Computed values

La2BiS in R-3m, (10-10) surface, 7.6 Å film by HSE06 → calculated VBM–CBM gap 0.00 eV